Task: estimate the r²SCAN result for PdCo2InSb [P3m1].
Answer: density of states within about 0.2 eV of the Fermi level 0.673 states/eV per atom, shear modulus (Hill average) 56.13 GPa, Young's modulus (Hill average) 148.6 GPa, elastic constant C11 227.7 GPa, elastic constant C12 134.0 GPa and elastic constant C13 76.63 GPa

Q: What does r2SCAN+SOC give for sodium potassium gold arsenide (NaKAuAs) [Ama2]?
A: The mean electron effective mass is 0.30 electron masses.

Q: What does PBEsol give for Li₅H₄F [C2/m]?
A: The formation energy is -0.94 eV per atom.

Task: estimate the HSE06 result for Ag₂HgSiS₂Se₂ [C2] (remark: without LO-TO splitting).
Answer: highest zone-center phonon frequency 505 cm⁻¹

Task: estimate the r²SCAN result for MgBe2S3 [Cc].
Answer: volume 16.9 Å³ per atom

Task: estimate the HSE06 result for Na₂MoO₂S₂ [C2/c] (remark: without LO-TO splitting).
Answer: highest zone-center phonon frequency 930 cm⁻¹

Task: estimate the vdW-DF-C09 result for magnesium rhodium silicide (MgRh₂Si) [Fm-3m].
Answer: volume 13.3 Å³ per atom

Q: What does HISS give for scandium indium gallium nitride (Sc₃In₃Ga₂N₈) [P2/m]?
A: The calculated band gap is 3.09 eV.

Task: estimate the HSEsol result for zinc cadmium indium sulfide (Zn₃Cd₂In₂S₈) [F222] (biaxial ε∥ = -1.2%, (001) plane).
Answer: volume 22.3 Å³ per atom

Q: What does PET-MAD-S 1.6 (machine-learned potential) give for NiAs-type ScTe [P6₃/mmc] (uniaxial [11-20] strain of -1.5%)?
A: The lowest optical phonon at the zone centre (negative if imaginary) is 119.3 cm⁻¹.

Q: What does HSE06 give for HfZrVN3 [P3m1] (remark: not the ground state; doubtful: it includes the strain energy of another functional's geometry)?
A: The formation energy is -1.49 eV per atom.

Task: estimate the HSE06 result for barium zinc silver germanide (BaZn₂AgGe) [I4mm] (remark: doubtful: it includes the strain energy of another functional's geometry).
Answer: formation energy -0.30 eV per atom

Q: What does r2SCAN+D3(BJ)-ATM give for tetragonal LiYO₂ (remark: doubtful)?
A: The hole mass (harmonic mean over directions) is 0.925 m_e.

Q: What does AM05 give for the Pt-Ag compound Pt₇Ag [Fm-3m] (in the Pt₇Ni lattice) (remark: doubtful)?
A: The density of states within about 0.2 eV of the Fermi level is 1.229 states/eV per atom.

Q: What does PBEsol give for Au2In3Ag [P-4m2]?
A: The resistivity at 300 K is 10.3 μΩ cm.

Task: estimate the HISS result for molybdenum vanadium phosphide (MoVP) [P-62m] (in the NbVP lattice).
Answer: density of states within about 0.2 eV of the Fermi level 0.490 states/eV per atom